Simulation summary

According to r²SCAN, Lu substituting for Sr in SrPdBi2O6 (R3) (1 in 4) has a M_tot per cell of 0.995 Bohr magnetons and a largest local magnetic moment (spin contribution) of 0.207 Bohr magnetons.
At the r2SCAN+rVV10 level, a neutral sulfur vacancy in CsFeS2O8 (P-3) (simulation box of 36 atoms) (remark: not the ground state) shows a M_tot per cell of 15 Bohr magnetons and a largest local magnetic moment (spin contribution) of 4.089 Bohr magnetons.
At the MS0 level, Pt substituting for B in AgBC4N4 (P-43m) (1 in 4) shows a M_tot per cell of 1 Bohr magnetons and a largest local magnetic moment (spin contribution) of 0.150 Bohr magnetons.
At the PBEsol level, strontium substituting for indium in zinc blende indium(III) antimonide (F-43m) (1 in every 16 substituted) (remark: doubtful) shows a M_tot per cell of 0.388 Bohr magnetons and a largest local magnetic moment (spin contribution) of 0.024 Bohr magnetons.
According to LDA, a neutral Mo interstitial in MoO2Cl2 (Cc) (30-atom cell) has a M_tot per cell of 2.003 Bohr magnetons and a largest local magnetic moment (spin contribution) of 2.580 Bohr magnetons.
According to r²SCAN, arsenic substituting for sulfur in NaScS2 (R-3m) (1 in every 14 substituted) has a M_tot per cell of 1 Bohr magnetons and a largest local magnetic moment (spin contribution) of 0.392 Bohr magnetons.
At the HSE06 level, a neutral oxygen self-interstitial in Ag3MnP2O8 (P-1) (simulation box of 42 atoms) (remark: doubtful: the run may have ended in a false, metastable or unconverged electronic or spin state) shows a M_tot per cell of 14 Bohr magnetons.
According to rVV10, a neutral antimony vacancy in Al7P4Sb3 (R3) (simulation box of 42 atoms) has a M_tot per cell of 0.999 Bohr magnetons and a largest local magnetic moment (spin contribution) of 0.066 Bohr magnetons.